Relaxed structures from a DFT study of interstitial Li at the C core of the basal 30° Shockley partial in SiC (P63mc)

They can include metastable forms and reference structures, such as a clean host or a free molecule. Learned potentials proposed many of the starting structures, and made any amorphous part.

The defect in the dipole's cell (C448LiSi448, charge +1), relaxed in r2SCAN:
897
Lattice="19.1785 -20.1684 -0.681 18.2296 20.1684 0.7312 0 0 12.3107" pbc="T T T"
Si 11.874 0.259 0.024
Si 20.821 -2.2 0.132
C 15.408 -0.336 0.075
C 17.268 -17.957 0.193
Si 20.83 -17.332 0.198
C 20.899 -5.354 0.241
Si 19.109 -4.731 0.227
C 19.055 -2.835 0.156
C 24.433 -2.799 0.185
Si 15.502 -2.228 0.185
Si 26.209 -2.136 0.197
C 15.551 -15.435 0.286
C 20.885 -15.442 0.251
Si 19.11 -14.809 0.261
C 19.14 -12.914 0.291
C 24.5 -12.925 0.317
Si 15.584 -12.29 0.324
Si 20.923 -12.289 0.293
C 15.593 -10.405 0.324
C 20.932 -10.398 0.303
Si 17.37 -9.775 0.302
Si 22.713 -9.761 0.325
C 17.364 -7.882 0.283
C 22.707 -7.86 0.318
Si 15.585 -7.267 0.296
Si 20.919 -7.244 0.284
C 15.567 -5.381 0.268
Si 13.789 -4.77 0.303
Si 24.474 -4.695 0.278
C 13.752 -2.877 0.26
Si 10.25 -2.326 0.33
C 13.805 -12.904 0.363
C 10.257 -10.391 0.425
C 26.287 -10.402 0.387
Si 12.037 -9.778 0.374
C 12.033 -7.895 0.353
Si 10.253 -7.291 0.414
Si 26.285 -7.208 0.393
C 10.25 -5.416 0.416
C 26.281 -5.298 0.359
Si 28.069 -9.764 0.454
C 28.066 -7.854 0.479
Si 8.478 -4.79 0.491
Si 29.895 -4.697 0.545
C 8.487 -2.909 0.531
C 31.673 -5.35 0.598
C 29.94 -2.801 0.604
Si 4.992 -2.225 0.648
Si 8.664 0.244 0.585
C 3.217 -2.846 0.665
Si 31.753 -2.191 0.691
C 5.067 -0.328 0.746
C 31.88 -0.297 0.837
Si 3.317 0.312 0.777
Si 35.419 0.321 0.839
Si 30.142 0.345 0.911
C 3.423 2.202 0.877
Si 7.039 2.791 0.94
C 8.841 2.114 0.991
C 30.202 2.243 1.025
Si 33.738 2.845 0.962
C 7.088 4.686 1.001
Si 5.298 5.341 0.967
Si 7.109 7.865 1.043
Si 28.48 2.972 1.142
Si 10.7 5.303 1.125
Si 32.016 5.374 1.069
C 10.69 7.213 1.129
C 28.49 4.828 1.163
Si 26.71 5.42 1.24
C 26.708 7.298 1.231
Si 12.473 7.857 1.209
Si 28.487 7.903 1.171
C 12.464 9.754 1.219
Si 24.926 10.397 1.226
C 24.928 12.28 1.22
Si 12.472 12.925 1.25
C 24.998 2.253 1.315
C 12.496 4.677 1.266
C 23.182 4.753 1.322
Si 16.08 5.35 1.329
Si 21.405 5.373 1.343
C 16.052 7.245 1.286
C 21.383 7.264 1.31
Si 17.829 7.876 1.305
Si 23.154 7.896 1.284
C 17.817 9.765 1.293
C 23.149 9.776 1.265
Si 14.249 10.391 1.263
Si 19.596 10.399 1.292
C 14.253 12.291 1.283
C 19.603 12.292 1.299
Si 17.827 12.915 1.309
Si 23.157 12.906 1.268
C 17.852 14.804 1.34
C 23.172 14.79 1.298
Si 16.08 15.438 1.34
Si 21.407 15.429 1.336
Si 25.075 0.353 1.437
C 14.342 2.182 1.424
C 19.707 2.215 1.428
Si 12.529 2.78 1.353
Si 17.922 2.837 1.426
Si 23.224 2.865 1.371
C 17.865 4.725 1.359
C 16.131 17.334 1.401
Si 17.92 17.963 1.418
C 23.344 -0.297 1.526
Si 19.812 0.32 1.533
C 18.001 19.859 1.496
C 12.704 -0.385 1.644
C 18.064 -0.324 1.572
Si 14.484 0.291 1.584
C 19.929 -17.959 1.722
Si 18.164 -17.329 1.74
C 16.398 -2.85 1.727
C 21.731 -2.822 1.694
Si 18.156 -2.213 1.683
Si 23.503 -2.181 1.689
C 18.214 -15.44 1.794
Si 16.445 -14.806 1.824
Si 21.788 -14.814 1.799
C 21.818 -12.916 1.83
Si 18.251 -12.291 1.835
C 18.26 -10.403 1.84
Si 20.038 -9.768 1.839
C 14.696 -7.883 1.845
C 20.032 -7.872 1.824
Si 18.25 -7.255 1.815
C 18.228 -5.367 1.778
C 23.583 -5.334 1.819
Si 16.446 -4.745 1.789
Si 21.784 -4.718 1.774
C 27.207 -2.72 1.816
Si 12.846 -2.27 1.787
C 16.471 -12.913 1.854
Si 12.923 -12.277 1.913
Si 23.603 -12.291 1.852
C 12.928 -10.399 1.905
C 23.609 -10.395 1.87
Si 14.703 -9.775 1.865
Si 25.392 -9.755 1.915
C 25.388 -7.846 1.921
Si 12.915 -7.273 1.88
Si 23.597 -7.228 1.862
C 12.898 -5.384 1.861
Si 11.117 -4.771 1.937
Si 27.192 -4.652 1.904
C 11.075 -2.84 1.94
Si 9.364 -9.777 1.973
C 9.362 -7.899 1.959
Si 7.588 -7.28 2.019
Si 28.966 -7.221 2.036
C 7.596 -5.402 2.041
C 28.976 -5.317 2.052
Si 5.834 -4.755 2.103
Si 7.657 -2.272 2.108
Si 29.052 -2.158 2.145
Si 32.581 -4.721 2.161
C 5.872 -2.859 2.161
C 32.632 -2.825 2.229
Si 2.344 -2.21 2.216
C 7.809 -0.375 2.181
Si 34.43 -2.201 2.267
C 2.417 -0.314 2.294
Si 0.663 0.318 2.317
Si 6.007 0.286 2.273
Si 27.636 0.551 2.347
C 34.52 -0.306 2.367
Si 32.761 0.33 2.403
Si 4.336 2.822 2.433
C 29.274 -0.292 2.455
C 6.124 2.174 2.45
C 32.844 2.22 2.496
C 4.393 4.714 2.491
Si 9.758 2.748 2.592
Si 31.092 2.861 2.566
C 9.791 4.649 2.632
C 31.125 4.75 2.614
Si 7.993 5.317 2.563
C 8.007 7.224 2.589
C 27.62 2.37 2.705
Si 29.37 5.418 2.694
C 29.376 7.296 2.702
Si 9.791 7.856 2.656
C 9.786 9.757 2.683
Si 11.569 10.396 2.748
Si 25.852 2.918 2.824
C 25.827 4.792 2.798
Si 13.399 5.334 2.8
Si 24.055 5.397 2.844
C 13.375 7.231 2.764
C 24.042 7.282 2.82
Si 15.156 7.868 2.813
Si 20.494 7.884 2.846
Si 25.817 7.903 2.776
C 15.143 9.759 2.809
C 20.485 9.77 2.83
C 25.815 9.777 2.757
Si 16.926 10.395 2.83
Si 22.261 10.401 2.809
C 11.569 12.301 2.774
C 16.931 12.291 2.843
C 22.267 12.29 2.81
Si 15.152 12.916 2.832
Si 20.494 12.914 2.839
C 11.615 2.1 2.906
C 22.357 2.23 2.93
Si 15.248 2.823 2.949
C 15.19 4.711 2.87
C 20.527 4.736 2.894
Si 18.747 5.361 2.891
C 18.72 7.254 2.851
C 15.178 14.808 2.863
C 20.515 14.801 2.87
Si 18.747 15.435 2.888
C 18.793 17.329 2.946
C 26.055 -0.246 2.99
Si 22.449 0.335 3.046
C 17.04 2.204 2.975
Si 20.579 2.848 2.952
C 15.412 -0.338 3.126
C 20.701 -0.312 3.092
Si 17.161 0.308 3.087
C 19.052 -2.835 3.237
Si 20.818 -2.2 3.212
Si 11.89 0.163 3.213
C 17.268 -17.957 3.27
Si 20.831 -17.333 3.273
C 20.886 -15.442 3.328
Si 19.11 -14.809 3.338
C 15.567 -5.38 3.343
C 20.897 -5.354 3.32
Si 19.108 -4.731 3.306
C 13.749 -2.875 3.325
C 24.449 -2.786 3.261
Si 15.501 -2.23 3.253
Si 26.237 -2.116 3.281
C 15.552 -15.434 3.363
C 13.806 -12.904 3.441
C 19.14 -12.914 3.369
C 24.498 -12.922 3.394
Si 15.585 -12.29 3.401
Si 20.923 -12.289 3.37
Si 26.284 -12.298 3.439
C 15.593 -10.405 3.399
C 20.932 -10.398 3.381
Si 12.037 -9.777 3.45
Si 17.37 -9.774 3.379
Si 22.713 -9.761 3.403
C 12.034 -7.894 3.431
C 17.364 -7.881 3.359
C 22.706 -7.862 3.396
Si 15.585 -7.266 3.374
Si 20.919 -7.244 3.362
C 26.283 -5.298 3.435
Si 13.789 -4.769 3.379
Si 24.48 -4.688 3.355
C 10.256 -10.389 3.504
C 26.287 -10.398 3.463
Si 28.07 -9.763 3.531
Si 10.253 -7.292 3.483
Si 26.285 -7.208 3.47
C 10.248 -5.417 3.488
C 28.067 -7.853 3.556
Si 8.473 -4.799 3.58
Si 29.894 -4.698 3.627
C 8.472 -2.921 3.639
Si 10.229 -2.344 3.581
C 31.672 -5.35 3.676
C 3.218 -2.845 3.737
C 29.936 -2.802 3.694
Si 4.994 -2.225 3.718
Si 31.748 -2.186 3.775
C 5.079 -0.328 3.793
Si 8.544 0.223 3.818
Si 3.322 0.311 3.836
C 31.86 -0.293 3.934
Si 35.421 0.321 3.917
Si 30.102 0.353 4.006
C 3.425 2.202 3.952
Si 7.022 2.807 4.03
Si 33.738 2.846 4.039
Si 5.293 5.347 4.046
C 10.215 -0.53 4.116
C 8.809 2.145 4.096
C 30.204 2.241 4.11
C 7.082 4.697 4.082
Si 32.017 5.374 4.147
Si 28.474 2.928 4.229
C 28.486 4.804 4.244
Si 10.701 5.311 4.2
C 10.689 7.216 4.205
Si 28.487 7.905 4.249
C 12.501 4.692 4.333
Si 26.712 5.415 4.318
C 26.709 7.295 4.309
Si 12.474 7.858 4.287
C 12.464 9.755 4.296
C 23.149 9.777 4.342
Si 14.249 10.392 4.341
Si 24.926 10.398 4.303
C 24.928 12.282 4.298
Si 12.472 12.925 4.327
Si 23.157 12.906 4.344
C 24.998 2.262 4.389
Si 12.571 2.815 4.429
Si 23.225 2.866 4.446
C 17.864 4.724 4.438
C 23.182 4.754 4.399
Si 16.078 5.349 4.408
Si 21.405 5.373 4.42
C 16.051 7.244 4.364
C 21.383 7.265 4.387
Si 17.829 7.876 4.383
Si 23.154 7.896 4.361
C 17.817 9.765 4.371
Si 19.596 10.398 4.37
C 14.253 12.291 4.361
C 19.603 12.292 4.377
Si 17.827 12.915 4.387
C 17.852 14.804 4.418
C 23.173 14.791 4.372
Si 16.08 15.438 4.417
Si 21.407 15.429 4.412
Si 25.114 0.37 4.497
Li 10.545 1.335 4.465
C 14.365 2.187 4.498
C 19.705 2.215 4.507
Si 17.92 2.835 4.506
C 16.132 17.333 4.478
Si 17.92 17.963 4.496
C 23.364 -0.288 4.586
Si 19.802 0.319 4.614
C 18.002 19.859 4.576
C 12.86 -0.379 4.742
C 18.045 -0.322 4.654
Si 14.555 0.292 4.66
C 19.932 -17.96 4.8
Si 18.164 -17.33 4.818
C 16.386 -2.845 4.807
C 21.736 -2.82 4.769
Si 18.149 -2.212 4.762
Si 23.508 -2.173 4.761
C 18.215 -15.44 4.872
Si 16.444 -14.806 4.902
Si 21.784 -14.81 4.878
C 16.47 -12.912 4.932
C 21.816 -12.913 4.908
Si 18.25 -12.29 4.913
Si 23.602 -12.29 4.932
C 18.26 -10.402 4.917
C 23.609 -10.394 4.949
Si 14.708 -9.78 4.943
Si 20.038 -9.768 4.916
C 14.706 -7.895 4.922
C 20.03 -7.872 4.902
Si 18.248 -7.255 4.893
Si 23.598 -7.228 4.938
C 12.929 -5.421 4.94
C 18.224 -5.365 4.856
C 23.584 -5.334 4.894
Si 16.44 -4.742 4.868
Si 21.786 -4.716 4.851
C 27.198 -2.73 4.897
Si 12.883 -2.283 4.876
Si 12.924 -12.276 4.99
C 12.929 -10.397 4.982
Si 25.392 -9.755 4.994
C 9.364 -7.891 5.038
C 25.388 -7.845 4.999
Si 12.931 -7.291 4.958
Si 11.155 -4.844 5.014
Si 27.189 -4.656 4.983
C 11.169 -3.009 5.013
Si 9.365 -9.773 5.051
Si 7.587 -7.281 5.099
Si 28.965 -7.222 5.114
C 7.589 -5.405 5.123
C 28.973 -5.32 5.131
Si 5.825 -4.76 5.182
Si 32.583 -4.722 5.238
C 5.841 -2.872 5.242
Si 7.597 -2.263 5.197
Si 29.023 -2.146 5.224
C 32.636 -2.827 5.304
Si 2.351 -2.21 5.294
Si 34.432 -2.201 5.344
C 7.609 -0.363 5.296
C 2.436 -0.314 5.371
C 34.527 -0.306 5.441
Si 0.671 0.317 5.395
Si 5.918 0.301 5.371
C 29.162 -0.262 5.516
Si 32.773 0.331 5.472
C 6.098 2.188 5.532
Si 4.325 2.834 5.514
C 32.848 2.221 5.574
Si 31.096 2.864 5.64
C 4.386 4.722 5.569
Si 7.98 5.34 5.646
C 9.786 4.712 5.725
C 31.126 4.752 5.691
C 8.001 7.237 5.667
Si 9.79 7.859 5.736
C 27.591 2.373 5.778
Si 9.743 2.865 5.792
Si 29.371 5.421 5.763
C 13.373 7.231 5.843
C 29.377 7.297 5.777
C 9.787 9.759 5.76
C 25.816 9.779 5.834
Si 11.57 10.397 5.826
C 10.253 -0.505 5.889
Si 25.838 2.929 5.899
C 25.821 4.798 5.877
Si 13.397 5.333 5.888
Si 24.051 5.401 5.922
C 18.721 7.255 5.929
C 24.041 7.285 5.898
Si 15.155 7.868 5.891
Si 20.494 7.884 5.924
Si 25.817 7.904 5.853
C 15.143 9.759 5.886
C 20.485 9.77 5.907
Si 16.926 10.395 5.908
Si 22.262 10.402 5.886
C 11.569 12.302 5.852
C 16.931 12.29 5.921
C 22.268 12.292 5.888
Si 15.153 12.916 5.909
Si 20.495 12.914 5.916
C 15.179 14.807 5.941
C 20.517 14.802 5.947
C 25.948 -0.284 6.046
C 11.624 2.167 5.958
C 22.361 2.23 6.007
Si 15.244 2.825 6.035
Si 20.581 2.847 6.03
C 15.188 4.712 5.951
C 20.528 4.735 5.971
Si 18.748 5.361 5.968
Si 18.748 15.436 5.966
C 18.797 17.331 6.024
Si 22.46 0.336 6.113
Si 27.59 0.555 6.141
C 17.037 2.205 6.058
C 15.4 -0.332 6.24
C 20.71 -0.312 6.165
Si 11.9 0.24 6.224
Si 17.154 0.31 6.186
C 17.268 -17.957 6.348
C 19.054 -2.835 6.312
C 24.433 -2.799 6.34
Si 15.498 -2.225 6.346
Si 20.821 -2.2 6.287
Si 20.83 -17.332 6.353
C 15.551 -15.435 6.441
C 20.885 -15.442 6.407
Si 19.11 -14.809 6.416
C 19.14 -12.914 6.447
Si 20.923 -12.288 6.448
C 17.363 -7.881 6.439
Si 20.919 -7.244 6.439
C 15.565 -5.378 6.424
C 20.898 -5.353 6.397
Si 19.108 -4.731 6.383
Si 24.474 -4.695 6.434
C 13.747 -2.868 6.427
Si 26.21 -2.136 6.352
C 13.805 -12.904 6.519
C 24.498 -12.923 6.473
Si 15.584 -12.29 6.48
Si 26.284 -12.297 6.521
C 15.593 -10.405 6.479
C 20.932 -10.398 6.459
C 26.286 -10.398 6.543
Si 12.036 -9.777 6.529
Si 17.369 -9.774 6.457
Si 22.713 -9.76 6.481
C 12.033 -7.893 6.509
C 22.707 -7.86 6.474
Si 15.584 -7.265 6.452
Si 26.285 -7.208 6.549
C 26.281 -5.298 6.515
Si 13.786 -4.764 6.464
Si 10.25 -2.323 6.487
C 10.257 -10.391 6.581
Si 28.069 -9.762 6.61
C 28.067 -7.853 6.634
Si 10.253 -7.289 6.57
C 10.25 -5.413 6.573
Si 8.479 -4.788 6.648
Si 29.895 -4.697 6.7
C 8.489 -2.904 6.687
Si 8.659 0.254 6.747
C 31.673 -5.35 6.753
C 3.218 -2.845 6.821
C 29.94 -2.8 6.76
Si 4.994 -2.224 6.806
Si 31.753 -2.191 6.846
C 5.071 -0.328 6.905
Si 3.319 0.312 6.934
C 31.88 -0.296 6.993
Si 35.419 0.321 6.994
C 3.422 2.203 7.032
Si 30.142 0.345 7.066
Si 7.025 2.798 7.109
Si 33.738 2.845 7.117
Si 5.293 5.345 7.126
C 8.825 2.127 7.18
C 30.202 2.243 7.181
C 7.083 4.692 7.159
Si 32.016 5.374 7.225
Si 28.48 2.972 7.297
C 28.49 4.828 7.318
Si 10.703 5.327 7.303
C 10.691 7.227 7.289
Si 28.487 7.903 7.327
C 12.494 4.687 7.418
Si 26.71 5.42 7.395
C 16.052 7.246 7.441
C 26.708 7.298 7.386
Si 12.476 7.863 7.367
Si 23.154 7.896 7.439
C 12.465 9.758 7.374
C 17.817 9.765 7.449
C 23.149 9.776 7.42
Si 14.25 10.393 7.419
Si 19.597 10.399 7.448
Si 24.926 10.398 7.382
C 14.253 12.292 7.439
C 24.928 12.28 7.377
Si 12.473 12.925 7.405
Si 23.157 12.907 7.424
C 24.998 2.253 7.47
Si 12.527 2.793 7.519
Si 23.225 2.865 7.527
C 17.865 4.725 7.515
C 23.182 4.753 7.477
Si 16.08 5.352 7.486
Si 21.405 5.373 7.498
C 21.383 7.265 7.465
Si 17.829 7.877 7.461
C 19.603 12.292 7.455
Si 17.827 12.915 7.464
C 17.852 14.805 7.495
C 23.173 14.791 7.455
Si 16.08 15.439 7.495
Si 21.407 15.429 7.492
Si 25.075 0.353 7.592
C 14.339 2.189 7.577
C 19.707 2.215 7.583
Si 17.922 2.837 7.583
C 16.131 17.334 7.556
Si 17.92 17.963 7.573
C 18.063 -0.323 7.728
C 23.344 -0.297 7.681
Si 19.812 0.32 7.689
C 18.001 19.859 7.652
C 21.732 -2.823 7.849
Si 18.156 -2.212 7.839
Si 23.503 -2.181 7.844
Si 14.466 0.297 7.756
C 19.929 -17.959 7.878
Si 18.163 -17.329 7.896
C 18.214 -15.439 7.95
C 18.228 -5.366 7.934
Si 16.445 -4.744 7.945
Si 21.784 -4.718 7.93
C 16.397 -2.849 7.884
C 12.674 -0.358 7.852
Si 16.444 -14.806 7.98
Si 21.787 -14.813 7.956
C 16.471 -12.913 8.01
C 21.817 -12.915 7.986
Si 18.25 -12.29 7.99
Si 23.602 -12.29 8.01
C 18.26 -10.402 7.995
C 23.609 -10.394 8.026
Si 14.703 -9.774 8.021
Si 20.038 -9.768 7.994
C 14.695 -7.882 8
C 20.032 -7.872 7.98
Si 12.914 -7.271 8.036
Si 18.249 -7.255 7.971
Si 23.598 -7.228 8.017
C 12.895 -5.382 8.018
C 23.583 -5.333 7.975
C 27.207 -2.72 7.972
Si 12.835 -2.247 7.96
Si 12.924 -12.277 8.068
C 12.928 -10.398 8.06
Si 9.364 -9.776 8.128
Si 25.392 -9.755 8.073
C 9.362 -7.899 8.114
C 25.388 -7.845 8.077
Si 11.115 -4.763 8.095
Si 27.191 -4.652 8.06
C 11.069 -2.83 8.099
Si 7.588 -7.278 8.175
Si 28.966 -7.221 8.191
C 7.598 -5.4 8.197
C 28.976 -5.316 8.208
Si 5.837 -4.752 8.259
Si 32.581 -4.721 8.316
C 5.876 -2.855 8.317
Si 7.663 -2.26 8.27
Si 29.052 -2.158 8.3
C 7.827 -0.363 8.347
C 32.632 -2.825 8.384
Si 2.344 -2.21 8.372
Si 34.43 -2.201 8.423
Si 6.018 0.288 8.434
C 2.418 -0.314 8.45
C 34.52 -0.306 8.522
Si 0.663 0.319 8.473
Si 27.636 0.551 8.503
C 29.274 -0.292 8.611
Si 32.761 0.33 8.558
C 6.115 2.176 8.611
Si 4.333 2.822 8.591
C 4.39 4.714 8.648
C 32.844 2.22 8.652
Si 31.092 2.861 8.722
Si 7.995 5.318 8.723
C 8.006 7.227 8.744
Si 9.779 2.738 8.802
C 9.79 4.653 8.791
C 31.125 4.75 8.77
Si 29.37 5.418 8.849
Si 9.79 7.86 8.817
C 9.786 9.76 8.839
C 27.62 2.369 8.86
C 13.375 7.232 8.92
C 29.376 7.296 8.858
Si 25.817 7.903 8.932
C 25.815 9.777 8.913
Si 11.57 10.397 8.905
C 11.569 12.302 8.93
Si 25.852 2.918 8.98
C 15.191 4.713 9.025
C 20.527 4.736 9.049
C 25.827 4.792 8.953
Si 13.398 5.333 8.961
Si 18.747 5.361 9.046
Si 24.055 5.397 9
C 18.72 7.255 9.007
C 24.043 7.282 8.976
Si 15.156 7.868 8.969
Si 20.494 7.884 9.002
C 15.144 9.759 8.964
C 20.485 9.77 8.985
Si 16.926 10.395 8.985
Si 22.261 10.402 8.964
C 16.931 12.291 8.998
C 22.267 12.29 8.965
Si 15.153 12.917 8.987
Si 20.494 12.914 8.994
C 15.178 14.808 9.019
C 20.515 14.801 9.025
Si 18.747 15.435 9.044
C 26.055 -0.246 9.145
C 11.605 2.135 9.054
C 17.038 2.205 9.13
C 22.357 2.23 9.085
Si 15.243 2.825 9.107
Si 20.579 2.848 9.108
C 18.794 17.329 9.102
C 20.702 -0.312 9.247
Si 17.158 0.309 9.242
Si 22.449 0.336 9.201
C 15.41 -0.337 9.283
C 17.268 -17.957 9.425
Si 20.83 -17.333 9.429
C 19.054 -2.835 9.391
C 24.449 -2.786 9.416
Si 15.499 -2.228 9.409
Si 20.819 -2.2 9.367
Si 26.237 -2.116 9.436
Si 11.793 0.252 9.449
C 15.552 -15.434 9.518
C 20.885 -15.442 9.484
Si 19.11 -14.809 9.494
C 19.14 -12.914 9.524
C 24.498 -12.922 9.55
Si 20.923 -12.289 9.526
C 20.932 -10.398 9.536
Si 17.369 -9.774 9.534
C 17.363 -7.881 9.515
Si 15.585 -7.266 9.529
Si 20.919 -7.245 9.517
C 15.566 -5.379 9.498
C 20.898 -5.354 9.476
Si 13.787 -4.766 9.535
Si 19.108 -4.731 9.461
Si 24.48 -4.688 9.511
C 13.748 -2.872 9.482
C 13.806 -12.904 9.596
Si 15.585 -12.29 9.556
C 15.593 -10.405 9.554
C 26.287 -10.401 9.62
Si 12.036 -9.778 9.605
Si 22.713 -9.762 9.559
C 12.033 -7.895 9.586
C 22.706 -7.862 9.552
Si 10.253 -7.29 9.638
Si 26.285 -7.208 9.626
C 10.248 -5.416 9.643
C 26.283 -5.298 9.591
C 10.256 -10.39 9.659
Si 28.069 -9.763 9.688
C 28.067 -7.853 9.712
Si 8.476 -4.793 9.736
Si 10.229 -2.319 9.748
C 31.672 -5.35 9.832
Si 29.894 -4.698 9.783
C 8.475 -2.916 9.797
C 29.936 -2.802 9.85
C 3.219 -2.845 9.893
Si 4.996 -2.223 9.874
Si 31.748 -2.186 9.931
C 5.081 -0.327 9.948
Si 3.324 0.312 9.991
Si 8.592 0.263 9.997
C 31.86 -0.293 10.089
Si 35.42 0.321 10.072
C 3.423 2.202 10.108
Si 30.102 0.353 10.161
Si 7.029 2.806 10.186
Si 33.738 2.846 10.194
C 7.079 4.697 10.237
Si 5.294 5.347 10.202
C 10.218 -0.507 10.31
C 8.809 2.139 10.254
C 30.205 2.241 10.265
Si 32.017 5.374 10.302
Si 7.108 7.865 10.278
Si 28.474 2.928 10.384
C 28.486 4.803 10.4
Si 10.7 5.304 10.362
C 10.69 7.215 10.362
Si 12.473 7.856 10.443
Si 28.487 7.905 10.405
C 24.998 2.262 10.545
C 12.502 4.688 10.49
Si 26.712 5.415 10.474
C 16.051 7.244 10.519
C 21.383 7.265 10.542
C 26.709 7.295 10.464
Si 17.829 7.876 10.539
Si 23.154 7.896 10.516
C 12.465 9.754 10.452
C 17.817 9.765 10.526
C 23.149 9.777 10.498
Si 14.249 10.392 10.497
Si 19.596 10.398 10.526
Si 24.926 10.399 10.458
C 14.253 12.291 10.516
C 19.602 12.292 10.533
C 24.928 12.282 10.453
Si 12.472 12.925 10.483
Si 17.827 12.915 10.542
Si 23.157 12.907 10.499
C 23.173 14.792 10.527
Si 12.542 2.797 10.584
Si 23.225 2.866 10.602
C 17.864 4.724 10.593
C 23.182 4.754 10.554
Si 16.078 5.349 10.563
Si 21.405 5.373 10.575
C 17.852 14.804 10.573
Si 16.08 15.438 10.573
Si 21.408 15.43 10.567
C 16.132 17.333 10.634
C 23.364 -0.288 10.741
Si 25.115 0.371 10.653
C 14.358 2.189 10.65
C 19.704 2.215 10.662
Si 17.918 2.835 10.66
Si 17.92 17.963 10.651
C 18.001 19.859 10.731
C 18.047 -0.322 10.807
Si 14.544 0.295 10.812
Si 19.803 0.319 10.768
C 21.736 -2.82 10.924
Si 18.15 -2.212 10.916
Si 23.508 -2.173 10.916
C 12.853 -0.372 10.894
C 19.931 -17.961 10.956
Si 18.164 -17.33 10.974
C 18.214 -15.44 11.028
Si 21.785 -14.81 11.033
Si 18.248 -7.255 11.048
C 18.225 -5.366 11.011
C 23.584 -5.334 11.049
Si 16.442 -4.743 11.022
Si 21.786 -4.716 11.006
C 16.389 -2.847 10.96
Si 12.878 -2.27 11.028
Si 16.444 -14.806 11.058
C 16.47 -12.913 11.088
C 21.816 -12.913 11.063
Si 12.924 -12.276 11.145
Si 18.25 -12.291 11.068
Si 23.603 -12.291 11.087
C 12.928 -10.397 11.137
C 18.259 -10.403 11.072
C 23.609 -10.395 11.104
Si 14.708 -9.78 11.098
Si 20.038 -9.768 11.072
Si 25.392 -9.756 11.149
C 14.706 -7.896 11.077
C 20.031 -7.872 11.058
Si 12.931 -7.293 11.112
Si 23.598 -7.229 11.093
C 12.929 -5.424 11.094
Si 27.189 -4.656 11.138
C 27.198 -2.73 11.053
Si 9.365 -9.773 11.206
C 9.364 -7.892 11.192
C 25.389 -7.846 11.154
Si 11.156 -4.843 11.168
C 11.17 -3.011 11.169
Si 7.587 -7.281 11.254
Si 28.965 -7.222 11.269
C 7.589 -5.406 11.277
C 28.973 -5.32 11.286
Si 5.827 -4.758 11.337
Si 32.583 -4.722 11.393
C 5.843 -2.87 11.397
Si 7.599 -2.254 11.35
Si 2.351 -2.21 11.449
Si 29.023 -2.146 11.379
C 7.613 -0.358 11.448
C 32.636 -2.828 11.46
Si 34.432 -2.201 11.499
C 2.435 -0.314 11.526
Si 0.671 0.317 11.55
Si 5.924 0.302 11.524
C 34.527 -0.306 11.597
Si 32.773 0.331 11.627
C 29.162 -0.262 11.671
C 6.097 2.188 11.685
C 32.848 2.221 11.729
Si 4.326 2.833 11.669
C 4.386 4.721 11.725
Si 9.798 2.743 11.846
Si 31.096 2.864 11.796
C 31.126 4.752 11.846
Si 7.999 5.315 11.797
C 8.007 7.223 11.822
C 27.591 2.373 11.933
C 9.796 4.653 11.866
Si 29.371 5.421 11.918
C 29.377 7.297 11.932
Si 9.791 7.854 11.891
C 9.787 9.757 11.916
C 25.821 4.798 12.032
Si 13.395 5.325 12.04
C 13.373 7.227 11.999
Si 15.154 7.866 12.047
Si 25.817 7.903 12.008
C 15.143 9.758 12.042
C 25.815 9.779 11.99
Si 11.569 10.395 11.981
Si 22.262 10.402 12.042
C 11.569 12.301 12.007
C 22.268 12.292 12.042
C 10.246 -0.518 12.056
C 11.639 2.149 12.115
Si 25.838 2.929 12.055
C 15.189 4.71 12.106
C 20.528 4.735 12.126
Si 18.748 5.361 12.123
Si 24.051 5.401 12.077
C 18.721 7.254 12.084
C 24.041 7.285 12.053
Si 20.494 7.884 12.079
C 20.485 9.77 12.063
Si 16.925 10.394 12.063
C 16.931 12.29 12.076
Si 15.153 12.916 12.065
Si 20.495 12.914 12.072
C 15.179 14.807 12.096
C 20.517 14.802 12.102
Si 18.748 15.436 12.121
C 25.948 -0.284 12.201
C 17.036 2.204 12.213
C 22.361 2.23 12.162
Si 15.24 2.822 12.185
Si 20.581 2.847 12.184
C 18.797 17.331 12.179
C 20.71 -0.312 12.32
Si 17.157 0.309 12.336
Si 22.461 0.336 12.268
Si 27.59 0.555 12.297
